DFT results

Calculations on monoclinic AgAu₂Nb in Cm with r²SCAN yield a lattice constant a of 5.077 Å, a lattice constant b of 2.931 Å and a lattice constant c of 9.596 Å.
With BLYP, we obtain for a substitutional Y impurity at the Zr site (YZr) (site 4 of 4) in triclinic Zr₄Sr₄O₁₁ in P1 (1 in 8) a net spin moment of the cell of 0.968 μB and a largest spin moment on one atom of 0.238 μB.
With r²SCAN, we obtain for a substitutional Ta impurity at the Ti site (TaTi) in LiNbO3-type zinc metatitanate (1 in 14) a net spin moment of the cell of 1 μB and a largest spin moment on one atom of 0.122 μB.
With r²SCAN, we obtain for a substitutional Si impurity at the C site (Si_C) in hexagonal SnV₄C₂Se in P-6m2 (1 in 8) a substitution energy of 2.15 eV.
Calculations on monoclinic Sn₂Zn₂Rb₃Cs in Pm with r2SCANh yield a calculated widest gap near the Fermi level of 1.107 eV and a calculated gap between filled and empty levels of 1.107 eV.
Calculations on the cubic neptunium(IV) oxide(1 1 1) surface in Fm-3m (12.3 Å film) with GGA-PBEsol (remark: doubtful) yield a work function of 3.74 eV.
With r2SCAN+SOC, we obtain for In substituting for Mo (3-fold site) in HfMoCN in P31m (1 in 9) (remark: doubtful: it includes the strain energy of another functional's geometry) a substitution energy of 1.66 eV.
Calculations on a neutral vacancy on the Nb sublattice (VNb) in hexagonal CuNbSe₂ in P6₃mc (32-atom cell) with r²SCAN yield a mean outward shift of the defect site's first shell of neighbours of -0.041 Å and a largest shift of a host atom of 0.329 Å.
With GGA-PBEsol, we obtain for the (010) surface of La2PdNiCu in P21/m (14.5 Å film) a density of states within about 0.2 eV of the Fermi level of 0.747 states/eV per atom.
With GW (G₀W₀@PBE), we obtain for rhombohedral SnAg₂GeBr₆ in R3 a calculated widest gap near the Fermi level of 3.681 eV and a calculated gap between filled and empty levels of 3.681 eV.
Calculations on a neutral Te interstitial in Th7Te12 in P-6 (38-atom cell) with r²SCAN (remark: doubtful: the result may have an error that comes from the set-up or the analysis) yield a largest shift of a host atom of 2.218 Å.
With HSE, we obtain for the δ-Ni₂Al₃(11-20) surface in P-3m1 (8.0 Å film) (remark: doubtful) a density of states within about 0.2 eV of the Fermi level of 0.367 states/eV per atom.
With HSE, we obtain for Ge substituting for O (next to 2 Si) in Bi2Si3O9 in P63/m (1 in 18) (remark: doubtful: the cell isn't fully relaxed) a calculated widest gap near the Fermi level of 2.392 eV and a calculated gap between filled and empty levels of 2.392 eV.
With r²SCAN, we obtain for the cubic MgS₂(0 0 1) surface in Pa-3 (6.1 Å film) an ionization potential of 5.90 eV.
Calculations on the tetragonal AlV₈(1 1 0) surface in I4/mmm (6.3 Å film) with WC yield a work function of 4.77 eV.
With GGA-PBEsol, we obtain for tetragonal Ni₂MnW in I4/mmm a lowest optical phonon at the zone centre (negative if imaginary) of 175.7 cm⁻¹.